compound, space group, theory, formation energy from the elements [eV/atom], measured
cubic Co2Si, Fm-3m, PET-OMat-S (machine-learned potential), -0.2, Co2Si (Pnma): formation enthalpy = -117.2 kJ/mol (298 K)